When the reaction Ru(C6H6)(chd) → Ru(chd)* + C6H6* (Ru(C6H6)(chd) = (benzene)(1,3-cyclohexadiene)ruthenium) at a full inhibitor layer of acetic acid (bound by AcOH → C2H3O2* + ½ H2; 5.6 per nm²), less one molecule per cell, on bare TiN(100) slab (in-plane cell area 1.78 nm²) is calculated with r2SCAN+rVV10 (remark: not checked against measurements; its electronic state is in doubt), the reaction energy from the separated reactants to the adsorbed products is -0.88 eV.
When a vacancy of Si in diamond cubic Si in Fd-3m (net spin 0 μB at charge 0 and 1 μB at charge -1) is calculated with HSE (remark: the spin is unsure; such energies were too low in their lab check), the vertical emission energy for radiative capture of an electron by the defect in charge state 0 is 0.15 eV, the vertical optical ionization energy, electron to the conduction band, initial charge state -1 is 0.55 eV, the vertical luminescence energy for valence-band hole capture, initial defect charge -1 is 0.59 eV and the E_opt (vertical), hole photoionization to the valence band from charge 0 is 0.99 eV.
We ran RPBE at r2SCAN's lattice on the complex formed by a Na interstitial and a C dopant on a Si site in quartz (silica) in No. 154 (charge 0, C1 symmetry, local vibrational mode: the 2nd highest of 2, in a phonon gap) (remark: its lab check passed, but had no case like this; may lie within the host's longitudinal optical band) and found that its harmonic vibrational frequency is 862 cm^-1.
We ran HSE06 on r2SCAN geometries on an O atom (neighbours Ga at 1.85 Å (which has 4 O), Zn at 1.95 Å (4 O), Zn at 2.05 Å (5 O), Zn at 2.07 Å (4 O); 2.57 Å from the defect) at interstitial H (charge -1; as H on metal; nearest metals Zn at 1.7 Å, Zn at 1.8 Å, In at 2.1 Å, In at 3.1 Å and In at 3.3 Å) in amorphous mixed oxide of indium, gallium and zinc in the atomic proportions 2:1:1 (remark: such values missed their lab check; a learned potential made the glass; usually not the lowest form at this charge; the sign means little, as η is near 1) and found that its ¹⁷O quadrupole coupling constant (C_Q) is -2.55 MHz and its EFG tensor asymmetry is 0.90.
We ran r2SCAN+rVV10 on r2SCAN geometries on (001) cleavage of nickel monosilicide (NiSi) in No. 62 (MnP structure, setting with c > a > b, interlayer spacing 0.93 Å at the cut, Si termination on both surfaces) (remark: not checked against measurements) and found that its relaxed W_sep (1×1 cell, total for the two surfaces) is 4.68 J/m2, its unrelaxed work of separation (both surfaces combined) is 4.94 J/m2 and its peak cohesive stress in unrelaxed cleavage, approximated by the stress at r2SCAN's peak-stress opening is 31.9 GPa.
We ran ωB97M-V//ωB97X-D3(BJ) on Zn(C2H5)2 + CH3 → Zn(CH3CH)(C2H5) + CH4 (abstraction, gas phase) and found that its enthalpy of reaction at 298 K is -42.5 kJ/mol, its molar Gibbs energy change on reaction at 100 °C and a pressure of 1 bar is -45.3 kJ/mol, its molar Gibbs energy change on reaction at 200 °C and a pressure of 1 bar is -45.8 kJ/mol, its molar Gibbs energy change on reaction at 300 °C and a pressure of 1 bar is -46.1 kJ/mol and its molar Gibbs energy change on reaction at 400 °C and a pressure of 1 bar is -46.3 kJ/mol.
We ran HSE06 (partly with r2SCAN force constants) + T-matrix and Boltzmann transport on an Au dopant on a Mg site in rock salt magnesium oxide (q = +1, S = 2/2, without phonon–carrier scattering, n_def = 1×10²⁰ cm⁻³) (remark: the same calculation in r2SCAN missed its lab check on dopants that give free carriers; the defect's scattering is probably a little low; leaves out scattering by the defect's spin or reorientation) and found that its average phonon-defect scattering rate at 2 THz due to force-constant changes only is 0.089 ns⁻¹, its average phonon-defect scattering rate at 3 THz due to force-constant changes only is 0.48 ns⁻¹, its average phonon-defect scattering rate at 4 THz due to force-constant changes only is 1.6 ns⁻¹, its average phonon-defect scattering rate at 6 THz due to force-constant changes only is 7.9 ns⁻¹, its average phonon-defect scattering rate at 8 THz due to force-constant changes only is 33 ns⁻¹ and its average phonon-defect scattering rate at 12 THz due to force-constant changes only is 150 ns⁻¹.
We ran harmonic transition-state theory on r2SCAN+rVV10//rev-vdW-DF2 on the reaction CHCHCHCHCC* + O* → CHCCHCHCC* + OH* on Mo(110) (remark: the same calculation in rev-vdW-DF2 missed its lab check on barriers; a lower path, on which other bonds change too, may exist) and found that its log10 of the site-normalized forward rate constant in s⁻¹ at unit coverages, 200 °C is -4.2, its log10 of the site-normalized forward rate constant in s⁻¹ at unit coverages, 300 °C is -1.1, its log10 of the site-normalized forward rate constant in s⁻¹ at unit coverages, 400 °C is 1.0 and its common logarithm of the rate constant of the back reaction in s⁻¹ per site, at 300 °C and unit coverages is 0.6.
We ran RPBE ΔSCF on r2SCAN+rVV10 geometries on a Si atom (bonded to N and 3 C) of intact adsorbed trimethyl(pyrrolidino)silane on O(2×2)/Ru(0001) surface with hcp-site O at 1/4 ML coverage (surface coverage 0.99 nm⁻²) (remark: not checked against measurements; the hole is probably overscreened in this small cell) and found that its core-level Si 2p3/2 binding-energy shift (relative to Si bonded to N and 3 C in gaseous SiMe3(NC4H8), after adding the adsorbate-free surface's work function) is -0.06 eV.
When Al–F bond cleavage in Al(CH3CH(CH2)CH3)F* to give Al(CH3CH(CH2)CH3)* and F* on Al-terminated Al3Ti(110) is calculated with harmonic transition-state theory on rev-vdW-DF2 (remark: this method missed its lab check on barriers), the log10 of the forward rate constant in s⁻¹ at 200 °C is 7.4, the log10 of the forward rate constant in s⁻¹ at 300 °C is 8.4, the log10 of the forward rate constant in s⁻¹ at 400 °C is 9.1 and the common logarithm of the rate constant of the back reaction in s⁻¹ per site, at 300 °C and unit coverages is 12.0.
We ran ωB97X-D3(BJ) on the gas-phase oxidative addition Ir(MeCp) + H2 → IrH2(MeCp) and found that its entropy change of the reaction at 298 K and 1 bar is -136.4 J/(mol K) and its reaction zero-point energy change ΔE_ZPE is 18.4 kJ/mol.
We ran ωB97M-V/SMD//B3LYP-D4 with 12 explicit outer waters on the electrode reaction [VF2(H2O)4]⁺ + e⁻ = [VF2(H2O)4] in aqueous solution (remark: the method's mean absolute error on like measurements is 0.19 V) and found that its E°_red (vs. SHE) is -0.56 V.
When an O atom (bonded to 1 In, 1 Ga and 1 Zn; 2.96 Å from the defect) at an O vacancy holding one H (charge +1; as H on metal; the missing O was bonded to 2 In, 1 Ga and 1 Zn; nearest metals Zn at 2.1 Å, Ga at 2.2 Å, In at 2.6 Å, In at 2.7 Å and Ga at 3.3 Å) in amorphous InGaZnO4 with a low mass density of 4.75 g cm⁻³ is calculated with LAK on r2SCAN geometries (remark: such values missed their lab check; a learned potential made the glass), the ¹⁷O quadrupole coupling constant (C_Q) is 4.30 MHz.
When P on Si's site next to interstitial H in 4H-SiC in P63mc (on the hexagonal site of Si, net spin 1 μB at charge +1 and 0 μB at charge 0, in a metastable form at charge +1) is calculated with r2SCAN + one-dimensional multiphonon theory with HSE06 coupling (remark: one charge is never the lowest (negative U); the carrier changes its orbital on the way; such values missed their lab check badly, and real capture can be far faster), the σp (direct multiphonon, 300 K, q = 0) is 1.1e-16 cm².
We ran transition-state theory on r2SCAN+rVV10 on tricarbonyl(trimethylenemethane)ruthenium adsorbed on a full inhibitor layer of methanesulfonic acid (bound by MeSO3H + NH2* → CH3SO3* + NH3; 3.4 per nm²) on amorphous Si3N4 with 4.3 NH2 and 4.3 NH per 100 Å² of surface (10 Pa gas pressure, 1.16 nm² cell) (remark: not checked against measurements; one patch of a glass that a learned potential made; the slab has a lower form; with estimated vibrations) and found that its log10 of the equilibrium fractional coverage by the intact molecule at 250 °C, ignoring reactions is -7.9.
When Co-vacancy-assisted migration of Co-site Ti in hcp cobalt (path: the lowest for long-range travel) is calculated with GGA-PBEsol, the diffusion energy barrier is 1.18 eV.
When a P dopant on an O site in wurtzite zinc oxide in No. 186 (charge-neutral, 1 unpaired spin) is calculated with HSE, the P–Zn distance to the 2 nearest Zn neighbors is 2.24 Å, the k_stretch(P–Zn) for the 2 nearest Zn atoms is 7.0 eV/Å², the d(P–Zn) for the 3rd nearest Zn atom is 2.25 Å, the spring constant for stretching between phosphorus and the 3rd closest zinc atom is 7.9 eV/Å², the interatomic distance r(P–Zn) to the 4th closest Zn atom is 2.31 Å and the bond-stretching force constant k between P and its 4th closest Zn atom is 4.6 eV/Å².
We ran one-shot HSE06 on r2SCAN+rVV10 orbitals and geometries on an unsupported r-HfO2(111) film (R3, 3 cation layers) (indexed to lattice parameters 5.1, 5.1 and 5.1 Å, clean slab, sides designated by its bulk-truncated polarization) (remark: not checked against measurements; the film left that phase as it relaxed, and what it became depends on the search; the k-mesh can miss a band edge) and found that its ionization energy at the positive polar face is 7.96 eV, its ionization energy of the negative polar surface is 7.96 eV, its EA (positive polar face) is 1.88 eV, its P− surface electron affinity is 1.88 eV and its theoretical energy band gap (counting any surface states) is 6.08 eV.
We ran HSE06 on r2SCAN geometries on an O atom (neighbours Zn at 1.96 Å (which has 4 O), Zn at 1.97 Å (3 O), In at 2.19 Å (6 O), In at 2.41 Å (6 O); 3.52 Å from the defect) at an O vacancy (charge +1; the missing O was bonded to 1 In and 2 Zn; nearest metals Zn at 1.8 Å, In at 2.1 Å, Zn at 2.5 Å, In at 3.5 Å and In at 3.5 Å) in In-Zn-O in the amorphous phase (In:Zn at. ratio 2:1) (remark: a learned potential made the glass; this form is never the stable one in HSE06) and found that its s contribution to the local spin moment in the PAW sphere is 0.004 electrons and its np↑ − np↓ within the atomic PAW sphere is 0.046 electrons.
We ran transition-state theory on optB88-vdW//r2SCAN+rVV10 on tricarbonyl(trimethylenemethane)ruthenium adsorbed on a full inhibitor layer of ethanol (bound by EtOH + OH* → C2H5O* + H2O; 4.1 per nm²), less one molecule per cell, on a-TiO2 with a surface OH coverage of 4.1 per nm² (10 Pa gas pressure, 1.46 nm² cell) (remark: not checked against measurements; one patch of a glass that a learned potential made; with estimated vibrations) and found that its log10 of the equilibrium fractional coverage by the intact molecule at 250 °C, ignoring reactions is -6.7.
When Mo on C's site in C in Fd-3m is calculated with DD-RSH-CAM (remark: a charge may not be stable), the highest stable charge state is 2 e.
When the ligand transfer F* + AlCl(CH3)2 → CH3* + AlFCl(CH3), which hands CH3 to a top Ga atom (originally bonded to 3 F and 2 O; already with 1 CH3 in place of as many F) on fluorinated β-Ga2O3(010), with 11.6 F per nm² (1.37 nm² cell) is calculated with transition-state theory on HSE06-D3(BJ)//r2SCAN+rVV10 (remark: r2SCAN+rVV10 missed its lab check on barriers; a higher saddle may lie on the way; a lower path may exist; the barrier may be largely the molecule's release from another site; the surface is metastable, as it has a lower form), the log10 of the unimolecular rate constant in s⁻¹ at 150 °C, adsorbed state to transition state is -10.1, the log10 of the unimolecular rate constant in s⁻¹ at 250 °C, adsorbed state to transition state is -5.9 and the log10 of the unimolecular rate constant in s⁻¹ at 350 °C, adsorbed state to transition state is -3.0.
When a vacancy of O in Si2N2O in Cmc21 (net spin 1 μB at charge +1 and 0 μB at charge 0) is calculated with DD-r2SCAN (remark: one charge is never the lowest (negative U); such values missed their lab check), the vertical emission energy for radiative capture of an electron by the defect in charge state +1 is 4.09 eV, the vertical optical ionization energy, electron to the conduction band, initial charge state 0 is 7.63 eV, the vertical luminescence energy for valence-band hole capture, initial defect charge 0 is 0.42 eV and the E_opt (vertical), hole photoionization to the valence band from charge +1 is 3.96 eV.
We ran r2SCAN+rVV10 on a free-standing (11-20)-cut membrane of corundum-structured Al2O3 (R-3c) comprising 6 cationic layers (4.8 × 4.8 × 13.0 Å cell setting, +2% equibiaxial strain, adsorbate-free) (remark: not checked against measurements) and found that its mean nearest-neighbor cation–anion distance in cation layer 1 from the surface (two-face average) is 1.862 Å, its mean nearest-neighbor cation–anion distance in cation layer 2 from the surface (two-face average) is 1.918 Å and its mean nearest-neighbor cation–anion distance in cation layer 3 from the surface (two-face average) is 1.916 Å.
We ran PBEsol on r2SCAN geometries on Co on W's site at the stacking fault on (110) in WSi2 in I4/mmm (with a shift of 1/4[1-11]) (remark: not checked against measurements; the guest's magnetic state differs between sites; this method finds another magnetic state) and found that its segregation energy at the site closest to the fault plane (negative = bound) is 0.075 eV and its minimum segregation energy among sites near the fault, negative if attractive is -0.331 eV.
We ran HSE06 on r2SCAN+rVV10 geometries on HfO2, tetragonal, S.G. P42/nmc, 6.25% of cation sites occupied by Ti (εxx = εyy = 0% referred to the polar phase's (111) plane, this phase's own lowest-energy orientation, one SQS realization, Hf30Ti2O64) (remark: not checked against measurements) and found that its highest occupied electronic level measured from that of the polar Pca2_1 film, with energies lined up at the anions is -0.15 eV and its anion-aligned conduction band edge, with the polar Pca21 film's conduction band edge as zero is 0.37 eV.
We ran r²SCAN on an O atom (bonded to 3 In and 1 Ga at 2.18 to 2.21 Å) in amorphous mixed oxide of indium, gallium and zinc in the atomic proportions 4:1:1 (quenched structure 1, no defects) (remark: such values missed their lab check; a learned potential made the glass) and found that its ¹⁷O quadrupole coupling constant (C_Q) is 3.02 MHz and its EFG tensor asymmetry is 0.25.
We ran PBE0-D3(BJ)/SMD//B3LYP-D4 on the aqueous hydrolysis of the germanium model compound Ge(GeH3)(OH)2-GeH3 at the Ge-Ge bond (microsolvated by 3 additional waters, in pure water, associative channel) (remark: this method missed its lab check; the change with temperature is unreliable; ωB97M-V's barriers for Ge and SiGe are far above those from measured etch rates) and found that its decadic logarithm of the Eyring–Polanyi rate per bond in s⁻¹ at 80 °C in neat water is -7.8 and its decadic logarithm of the Eyring–Polanyi rate per bond in s⁻¹ at 160 °C in neat water is -5.7.
We ran r²SCAN on an O atom (bonded to 2 In and 1 Ga; 3.30 Å from the defect) at an O vacancy holding two H (charge 0; as two H on metals; the missing O was bonded to 4 Ga; nearest metals Ga at 1.6 Å, Ga at 2.1 Å, Ga at 2.3 Å, Ga at 2.3 Å and Ga at 3.2 Å) in In-Ga-O in the amorphous phase (In:Ga at. ratio 1:2) (remark: not checked against measurements; a learned potential made the glass; with the core hole its sign may differ) and found that its initial-state O 1s core-level binding energy shift relative to the O average in the defect-free film is 0.11 eV and its O 1s BE shift (initial state only, same atom, defective minus pristine) is 0.03 eV.
We ran rev-vdW-DF2//r2SCAN+rVV10 on the reaction Ni(acac)2* → Ni(acac)2(g) at the added Ni atom (originally bonded to 4 Cl) on NiCl2(10-14) slab with one more NiCl2 unit (1.44 nm² slab cell) (remark: not checked against measurements; another spin state is close in energy; its electronic state is in doubt) and found that its desorption energy of the etching product is 0.76 eV.
We ran r²SCAN on an O atom (bonded to 3 In; 3.51 Å from the defect) at an O vacancy holding one H (charge -1; as H on metal; the missing O was bonded to 3 In; nearest metals In at 2.1 Å, In at 2.4 Å, In at 2.5 Å, In at 3.2 Å and In at 3.6 Å) in a-In2O3 (remark: not checked against measurements; a learned potential made the glass; it may ionize in a larger cell; metals trap two of the electrons, and in HSE06 such forms are almost never as stable as charge +1; includes a lasting rearrangement of the glass; without the cell's charged background, about 0.2 eV higher per unit of positive charge; with the core hole its sign may differ) and found that its initial-state O 1s core-level binding energy shift relative to the O average in the defect-free film is -0.10 eV and its O 1s BE shift (initial state only, same atom, defective minus pristine) is -0.02 eV.
We ran ωB97X-D3(BJ) on the transition state of the gas-phase reaction Al(CH3CH(CH3)O)(CH3)2 + HOSiH2OSiH2OH → Al(OSiH2OSiH2OH)(CH3CH(CH3)O)(CH3) + CH4 (singlet path, step 2 of 2; path: direct proton transfer from the second OH; second reactant: a molecular model of a pair of neighbouring silanols; surface modeled: silica) and found that its Al-C bond length (bond that breaks during the reaction) is 3.52 Å, its Mayer bond index of the Al-C bond that the reaction cleaves is 0.05, its H-O distance (shorter bond that the reaction breaks) is 1.23 Å, its H-O Mayer bond order (shorter bond that the reaction breaks) is 0.44, its H-O distance (longer bond that the reaction breaks) is 3.03 Å and its H-O Mayer bond order (longer bond that the reaction breaks) is 0.00.